Q: What does ωB97X-D3(BJ) give for the reactant complex of the gas-phase reaction SiCl(CH3)3 + HOSiH2OSiH2OH → Si(CH3)3(OSiH2OSiH2OH) + HCl (singlet; second reactant: a molecular model of a pair of neighbouring silanols; surface modeled: silica)?
A: The entropy minus the summed entropies of the isolated reactants, all at 1 bar and 298 K is -161.8 J/(mol K) and the net charge of the first reactant fragment from Hirshfeld population analysis is 0.10 e.

Task: estimate the a collision-limit estimate on ωB97M-V//PBE0-D3(BJ) result for the gas-phase reaction BH3(CO) → BH3 + CO (remark: not checked against measurements).
Answer: upper-bound log10 k(p→∞) at 200 °C, with k in s⁻¹ 5.3, upper-bound log10 k(p→∞) at 300 °C, with k in s⁻¹ 7.3 and upper-bound log10 k(p→∞) at 400 °C, with k in s⁻¹ 8.8

Task: estimate the RPBE//r²SCAN+rVV10 result for a full inhibitor layer of methanesulfonic acid (bound by MeSO3H → CH3SO3* + ½ H2) on bare W(110) (1.48 nm² cell, 6.1 molecules per nm²) (remark: r2SCAN+rVV10 missed its lab check on layers' densities and losses).
Answer: mean reaction energy per molecule -0.58 eV and ΔE for re-adding the most weakly bound molecule to the layer 1.41 eV

Task: estimate the DFT-r2SCAN result for an O atom (bonded to 3 Ga at 1.85 to 1.99 Å) (the lower in coupling of 2 such) in amorphous Ga2O3 (defect-free, quenched sample 3) (remark: such values missed their lab check; a learned potential made the glass; the sign means little, as η is near 1).
Answer: ¹⁷O quadrupole coupling constant (C_Q) -4.86 MHz and EFG asymmetry parameter η 0.99

Q: What does DFT-r2SCAN give for V_O near the orthorhombic Hf₀.₅Zr₀.₅O₂(100)/amorphous SiO₂ interface (0.7 Å into the amorphous SiO2 from interface 2, at a site bonded to 1 Hf + 1 Si, Fermi level at the VBM of orthorhombic Hf0.5Zr0.5O2, against O2 molecules) (remark: one site in one model; includes a wider rearrangement of the stack; not checked against measurements)?
A: The defect formation energy in charge state 0 is 4.51 eV.

Q: What does transition-state theory on HSE06-D3(BJ)//r²SCAN+rVV10 give for the reaction Zr-O-H* + Hf(NMe2)4 → Zr-O-Hf(NMe2)3* + HNMe2 (next cycle's ligand exchange; following O-H* + ZrCl4 → O-ZrCl3* + HCl and then O-ZrCl3* + H2O → O-ZrCl2(OH)* + HCl and then O-ZrCl2(OH)* + H2O → O-ZrCl(OH)2* + HCl and then O-ZrCl(OH)2* + H2O → O-Zr(OH)3* + HCl; the grafted Zr is bonded to one O and one OH of the surface) on α-cristobalite SiO2(101) with 4.9 single silanols per nm² (1.63 nm² cell) (remark: r2SCAN+rVV10 missed its lab check on barriers; a lower path may exist; the products lie above the transition state)?
A: The log10 k (s⁻¹) for barrier crossing from the adsorbed state, 100 °C is 11.1, the log10 k (s⁻¹) for barrier crossing from the adsorbed state, 200 °C is 11.4, the log10 k (s⁻¹) for barrier crossing from the adsorbed state, 300 °C is 11.6 and the log10 k (s⁻¹) for barrier crossing from the adsorbed state, 400 °C is 11.7.

Q: What does RPBE on rescaled r²SCAN geometries give for an excess hydrogen atom in a-Ti₃₅Al₁₅N₅₀ (in one cell, at the highest saddle of the easiest endless path, with nearby atoms Ti 1.69, Al 1.88, N 2.06 Å away, without zero-point energy) (remark: not checked against measurements; one hop may have a higher saddle; for H in metallic glasses such barriers are mostly above the measured ones; a learned potential made the glass)?
A: The permeation activation energy (per atom, referenced to gas-phase H₂) is 1.42 eV and the activation energy for diffusion is 1.84 eV.

Q: What does r²SCAN+rVV10 give for SiF₂(ads) on surface-fluorinated α-phase Al₂O₃(0001) with 15.3 bridging F per 100 Å² (coverage 0.73 per nm², intact)?
A: The d_min(Si_ads···F_surf), nonbonded is 3.19 Å and the largest change in silicon-fluorine bond length on adsorption is 0.003 Å.

Task: estimate the LC-ωPBE-D3(BJ)/SMD//B3LYP-D4 result for the oxidative attack of CH3C(O)OOH on the Ge–H bond of the SiGe model cluster Ge(SiH₃)₂F-H in aqueous solution (3 further explicit waters, etchant at 1 mol/L, multistep oxidation) (remark: this method missed its lab check).
Answer: ΔG_RC relative to isolated reactants (T = 25 °C) 19.6 kJ mol⁻¹, ΔG of the adduct intermediate with respect to the separate reactants at 25 °C 20.8 kJ mol⁻¹, Gibbs energy of the second transition state relative to the separated reactants (Ge-O forms, H-O forms, Ge-H breaks and O-O breaks, 25 °C) 148.8 kJ/mol and product-complex free energy at 25 °C, referenced to the free reactants -371.9 kJ mol⁻¹

Task: estimate the DFT-r2SCAN result for an O atom (bonded to 2 In and 2 Zn; 2.81 Å from the defect) at interstitial H (charge +1; as a hydroxyl; nearest metals In at 2.5 Å, In at 2.6 Å, Zn at 2.7 Å, In at 2.8 Å and Zn at 2.8 Å) in amorphous indium gallium zinc oxide with an atomic ratio of In:Ga:Zn = 1:1:2 (remark: not checked against measurements; a learned potential made the glass; without the cell's charged background, about 0.2 eV higher per unit of positive charge; with the core hole its sign may differ).
Answer: O 1s binding energy shift without final-state effects, relative to the O average in the defect-free film -0.25 eV and initial-state chemical shift of the O 1s XPS binding energy from the same atom's defect-free value 0.06 eV

Task: estimate the ωB97M-V//ωB97X-D3(BJ) result for gaseous MoSF⁺ (cation of: fluorosulfidomolybdenum).
Answer: 2S+1 (ground state) 3

Task: estimate the PBEsol + Boltzmann transport with a constant relaxation time result for LuAlB₄ [Pbam, no. 55] (r2SCAN structure, axes c < a < b) (remark: the same calculation in r2SCAN missed its lab check on Hall coefficients for a constant mean free path; the mean Hall coefficient's sign depends on the scattering that is assumed; so anisotropic that a polycrystal's value can lie far from the mean).
Answer: weak-field ordinary Hall coefficient at 295 K with the magnetic field along the a axis 4.04 ×10⁻¹⁰ m³/C, ordinary R_H (B ∥ b, B → 0, 295 K) -2.17 ×10⁻¹⁰ m³/C, ordinary Hall resistivity per unit field ρ_H/B at 295 K for weak B along c (negative for electron-like conduction) -8.45 ×10⁻¹⁰ m³/C and directional mean of the ordinary Hall coefficient for ω_cτ ≪ 1 at 295 K (R_H < 0 for electrons) -2.19 ×10⁻¹⁰ m³/C

Task: estimate the r²SCAN+rVV10 result for the reaction SnCl4(g) → SnCl3* + Cl* (dissociative adsorption) at neighbouring atoms of two dimers in one row (bare Ge and bare Ge) on otherwise H-passivated Si(001)-2×1 surface (2.36 nm² cell).
Answer: Sn-Ge bond length of the newly formed bond in the product 2.62 Å and Cl-Ge bond length of the newly formed bond in the product 2.18 Å

Task: estimate the RPBE//rev-vdW-DF2 result for breakdown of CH₃NH₂ already adsorbed on Al-terminated θ-CuAl₂(001) into co-products CH₃* and NH₂*.
Answer: activation energy (E_a) relative to the adsorbed reactant state 2.00 eV and apparent activation energy relative to the gas-phase reactant 1.37 eV

Task: estimate the DFT-r2SCAN result for Fᵢ diffusion in fcc Cu (path: the lowest for long-range travel) (remark: the same calculation in PBEsol missed its lab check).
Answer: lowest principal value of the migration dipole tensor, P_saddle − ⟨P_ground⟩ with the ground state averaged over its orientations (positive when it dilates the lattice) -4.4 eV, intermediate principal value of the saddle-point elastic dipole tensor relative to the orientation-averaged ground state (positive = expansive) 2.2 eV and largest principal value of the saddle-point elastic dipole tensor relative to the orientationally averaged ground-state dipole tensor (positive for lattice expansion) 2.2 eV

Task: estimate the scalar-relativistic r²SCAN result for an isolated pair of neutral Fe and Pt atoms (lowest electronic state found, the interaction energy over the bare nuclei's repulsion) (remark: not checked against measurements; lacks spin-orbit coupling, which matters here).
Answer: screening function at an interatomic distance of 1.6 Å 0.000234, screening function at an interatomic distance of 1.8 Å -8.24e-05 and screening function at an interatomic distance of 2 Å -0.000224

Q: What does LC-ωPBE-D3(BJ)/SMD//B3LYP-D4 give for the Si-O hydrolysis step in acidic wet etching of SiO₂ (modeled by the SiF₃-OSi(OH)₂F cluster) with aqueous H₃O⁺ (3 further explicit waters, etchant at 1 mol/L, associative path) (remark: this method missed its lab check; the change with temperature is unreliable; probably too high, as the hydronium must stay beside the bond)?
A: The log10 of the reaction rate per bond in 1/s from the Eyring equation at 80 °C with 1 M etchant is 0.3 and the log10 of the reaction rate per bond in 1/s from the Eyring equation at 160 °C with 1 M etchant is 0.6.

Task: estimate the PBEsol ΔSCF on r²SCAN+rVV10 geometries result for a surface Ge atom (bonded to 3 Ge, and to F of the adsorbate; 0.4 Å below the adsorbate-free surface's top heavy atom; one of 3 alike) beside reacted ClF3 (split into Cl (on Ge) and 3 × F (on Ge)) on bare Ge(100), with buckled dimers (p(2×2)) (coverage 0.78 per nm²) (remark: a 3p hole stands in for the 3d one; other products may be lower).
Answer: Ge 3d5/2 BE (vs. E_vac of the adsorbate-free surface, one-point calibration to experiment) 34.43 eV and Ge 3d5/2 BE shift from the substrate signal 0.61 eV

Task: estimate the rev-vdW-DF2 result for SiI₄* → SiI₃* + I* on Si-terminated tetragonal MoSi₂(112) with 7.3 preadsorbed Si atoms/nm² (1.24 nm² cell) (remark: this method missed its lab check on clean surfaces' barriers; the surface itself rearranges; the layer rearranges into a lower form than its reference; the search may have missed a lower arrangement of the layer).
Answer: reverse activation energy relative to the separately adsorbed products 1.61 eV

Task: estimate the HSE06 on r²SCAN geometries result for an O atom (bonded to 1 In, 1 Ga and 1 Zn; 3.00 Å from the defect) at an O vacancy holding one H (charge +1; as H on metal; the missing O was bonded to 2 In and 1 Ga; nearest metals Ga at 1.8 Å, In at 2.1 Å, In at 2.2 Å, Ga at 3.1 Å and Ga at 3.2 Å) in amorphous In-Ga-Zn oxide (In:Ga:Zn = 1:3:2) (remark: such values missed their lab check; a learned potential made the glass).
Answer: ¹⁷O quadrupole coupling constant (C_Q) 4.70 MHz

Task: estimate the transition-state theory on r²SCAN-D4//PBE0-D3(BJ) result for the gas-phase reaction Si(iBu)(NMe2)3 → SiH(NMe2)3 + Me2C=CH2 (remark: not checked against measurements).
Answer: log10 of the high-pressure-limit rate constant in s⁻¹ at 200 °C -20.0, log10 of the high-pressure-limit rate constant in s⁻¹ at 300 °C -14.2 and log10 of the high-pressure-limit rate constant in s⁻¹ at 400 °C -10.1

Task: estimate the r²SCAN-D4/SMD//B3LYP-D4 result for the reaction SiF₂(OSiH₃)₂ + H₃PO₄ → SiF₂(OSiH₃)(OP(O)(OH)₂) + SiH₃(OH) in aqueous solution (undissociated molecules at 1 mol/L in pure water, no explicit solvent) (remark: checked against only a few measurements).
Answer: Gibbs free energy of reaction at 25 °C 22.5 kJ mol⁻¹

Task: estimate the r²SCAN-D4/SMD//B3LYP-D4 result for the aqueous cleavage of the Ge-O bond of Ge(GeH3)3-OH (a cluster model of germanium) by HF2⁻ (3 further explicit waters, etchant at 1 mol/L, associative path) (remark: this method missed its lab check; the change with temperature is unreliable).
Answer: log10 of the reaction rate per bond in 1/s from the Eyring equation at 80 °C with 1 M etchant 4.5

Q: What does LAK on r²SCAN geometries give for an O atom (bonded to 4 In; 2.95 Å from the defect) at an O vacancy holding one H (charge -1; as H on metal; the missing O was bonded to 3 In and 1 Zn; nearest metals Zn at 1.6 Å, In at 2.1 Å, In at 2.2 Å, In at 3.6 Å and In at 3.7 Å) in amorphous indium gallium zinc oxide with an atomic ratio of In:Ga:Zn = 4:1:1 (remark: such values missed their lab check; a learned potential made the glass; it may ionize in a larger cell; metals trap two of the electrons, and in HSE06 such forms are almost never as stable as charge +1; includes a lasting rearrangement of the glass)?
A: The ¹⁷O quadrupole coupling constant (C_Q) is -1.65 MHz.